At the DFT-HSE06 level, SnAuTe [No. 198] shows a calculated band gap of 0.00 eV.

According to DFT-r2SCAN, Au5Ca4Ge3 [No. 8] has a plasma frequency of 2.67 eV, a rms Fermi velocity of 3.91 ×10⁵ m/s, a resistivity times mean free path of 33.3 ×10⁻¹⁶ Ω m², a lowest plasma frequency of 1.55 eV, a highest plasma frequency of 3.83 eV and a resistivity times mean free path along best axis of 16.3 ×10⁻¹⁶ Ω m².

According to DFT-r2SCAN, Sc4Pt2ZnGa [R-3m] has an interband ε2 (0.5 eV) of 81, an interband ε2 (0.75 eV) of 49, an interband ε2 (1 eV) of 18, an interband ε2 (1.25 eV) of 11, an interband ε2 (1.5 eV) of 9.2 and an interband ε2 (2 eV) of 6.1.

According to DFT-r2SCAN, Pt6CrSc [No. 123] has a quadrupole coupling size (Cr) of 5.60 MHz and a highest NQR line (Cr) of 2.80 MHz.

According to DFT-r2SCAN, In3Ca [No. 139] has a plasma frequency of 6.89 eV, a rms Fermi velocity of 9.93 ×10⁵ m/s, a resistivity times mean free path of 11.0 ×10⁻¹⁶ Ω m², a lowest plasma frequency of 6.55 eV, a highest plasma frequency of 7.52 eV and a resistivity times mean free path along best axis of 9.30 ×10⁻¹⁶ Ω m².

According to DFT-r2SCAN, In3AgRh2Y3 [No. 189] has a resistivity times mean free path along worst axis of 19.3 ×10⁻¹⁶ Ω m².

According to DFT-r2SCAN, ScCuKS3 [No. 11] has a resistivity times mean free path along worst axis of 157 ×10⁻¹⁶ Ω m².

At the r2SCAN+U level, CeBr2Cl [No. 11] shows a band centre from the valence band top (filled shells, Cl 3p) of -2.92 eV.

At the r2SCAN + SOC level, NaCa2Si3O8(OH) [P-1] shows a valence spin splitting of 0.00 meV, a valence spin splitting coefficient α of 0.00 eV Å, a conduction spin splitting of 0.00 meV and a conduction spin splitting coefficient α of 0.00 eV Å.

At the DFT-r2SCAN level, GaZn2La3 [No. 123] (remark: metallic, and in good metals electrons carry most of the heat) shows a bulk over shear modulus of 1.97, a longitudinal sound speed of 3.61 km/s, a transverse sound speed of 1.99 km/s, a mean sound speed of 2.22 km/s, a Debye temperature of 221 K and a minimum lattice thermal conductivity of 0.47 W/(m K).

At the r2SCAN+rVV10 level, Rb3Ca2PaS6 [C2/m] shows a volume of 27.6 Å³/atom.

At the DFT-r2SCAN level, Co8MnMg3 [No. 160] shows a calculated band gap of 0.00 eV.

According to DFT-r2SCAN, Sn4Pt2Pd [No. 12] has an electrons per atom (filled shells, Pd 4d) of 9.3, a band centre from the Fermi level (filled shells, Pd 4d) of -3.60 eV, an electrons per atom (filled shells, Pt 5d) of 9.0, a band centre from the Fermi level (filled shells, Pt 5d) of -3.69 eV, an electrons per atom (filled shells, Sn 5s) of 1.5 and a band centre from the Fermi level (filled shells, Sn 5s) of -7.34 eV.

According to r2SCAN+U, Rb2NaFeF6 [Fm-3m] has a bulk over shear modulus of 1.68, a longitudinal sound speed of 4.62 km/s, a transverse sound speed of 2.66 km/s, a mean sound speed of 2.95 km/s, a Debye temperature of 356 K and a minimum lattice thermal conductivity of 0.91 W/(m K).

At the DFT-r2SCAN level, Sb-121 Mossbauer data on GaIr2Nb2Sb [No. 122] shows an isomer shift against InSb (Sb) of 2.94 mm/s, a quadrupole coupling (Sb) of -0.57 mm/s, a field gradient Vzz (Sb) of 1.30 ×10²¹ V/m² and a field gradient's asymmetry (Sb) of 0.00.

According to DFT-r2SCAN, Ni6Pr3Si2 [No. 229] (remark: 4f levels left out) has a calculated band gap of 0.00 eV.

According to DFT-r2SCAN, GaRu4Mn2Ge [No. 166] has a colour CIELAB (L*) of 79, a colour CIELAB (a*) of -1, a colour CIELAB (b*) of -1 and a colour CIELAB (C*) of 1.

At the DFT-HSE06 level, LaNaRbBr5 [No. 15] shows a calculated least direct gap of 5.28 eV, a calculated band gap with spin-orbit coupling of 5.20 eV and a calculated least direct gap with spin-orbit coupling of 5.20 eV.

According to DFT-r2SCAN, In2ZnAg [No. 166] has an interband ε2 (3 eV) of 9.0 and an interband ε2 (5 eV) of 1.8.

According to DFT-r2SCAN, Pb13O10Br6 [No. 15] has a distance to the next valence band of 0.00 eV.

According to DFT-r2SCAN, Pd9Ga2Bi [P4/mmm] has a formation energy of -0.39 eV/atom.

At the DFT-r2SCAN level, GaNi6Ta [No. 123] shows a shear modulus of 107 GPa, a Young's modulus of 277 GPa, a Poisson ratio of 0.29, a density of 10.9 g/cm³, a hydrostatic bulk modulus of 222 GPa and a universal anisotropy index of 0.56.

At the r2SCAN+U+rVV10 level, NiBiKBr6 [No. 149] shows an energy above hull of 45 meV/atom, a density of 4.41 g/cm³ and a formation energy with spin-orbit coupling of -0.958 eV/atom.

Experimentally, SbSI (phase not stated) has a refractive index of 2.7 (least principal value). At the r2SCAN+rVV10 shifted to the HSE06 gap level, paraelectric SbSI shows a refractive index at 589 nm (along a) of 3.06, a refractive index at 589 nm (along b) of 4.04 and a refractive index at 589 nm (along c) of 3.71.

Experiment gives SnPbF4 (P4/nmm) a density of 6.57 g/cm³ (tetragonal, X-ray density). According to r2SCAN+rVV10, alpha-SnPbF4 has a shear modulus of 13.5 GPa, a Young's modulus of 36.1 GPa, a Poisson ratio of 0.34, a density of 7.12 g/cm³, a hydrostatic bulk modulus of 34.6 GPa and a universal anisotropy index of 4.7.

According to DFT-r2SCAN, Ti6ON [No. 163] has a bulk modulus of 166 GPa.

At the r2SCAN+rVV10 level, C26H22CuN8O12 [No. 2] shows a magnetisation of 0.018 T.

According to DFT-r2SCAN, HgLiPS4 [No. 82] has a mean Bader basin volume (Li) of 3.7 Å³, a mean Bader basin volume (Hg) of 24.5 Å³, a mean Bader basin volume (P) of 10.3 Å³ and a mean Bader basin volume (S) of 31.3 Å³.

According to r2SCAN+rVV10, Cs2SrPaSe4 [P2/m] has an electron mass (along b) of 2.8 m_e, an electron mass (at 5° from [101]) of 2.8 m_e and an electron mass (at 3° from [10−1]) of 10 m_e.

According to DFT-r2SCAN, Pt4Sr2Ge3As [No. 115] has a unscreened plasma energy of free electrons of 4.49 eV, a least unscreened plasma energy over polarisations of 2.25 eV, a lowest plasmon of 14.68 eV, a plasmonic quality −ε1/ε2 at 633 nm of 0.63, a sunlight absorbed by an opaque piece of 38 % and a daylight through a 10 nm film of 37 %.

According to r2SCAN+rVV10 shifted to the HSE06 gap, Rb2ZnGeS4 [Fddd] has a refractive index at long wavelengths of 1.99, an electronic permittivity of 3.98, a refractive index at 589 nm of 2.06, a birefringence at long wavelengths of 0.109, a birefringence at 589 nm of 0.119 and a Abbe number of 23.

According to DFT-r2SCAN, HoNi5Ge3 [Pnma] has a mean Bader charge (Ho) of 1.64 e, a mean Bader charge (Ni) of -0.20 e and a mean Bader charge (Ge) of -0.21 e.